compound, space group, method, avg. distance from Ni to its 6 NNs [Å], avg. distance from Fe to its 6 NNs [Å]
Ni7Fe2Y2La, C2, DFT (r2SCAN), 2.515, 2.467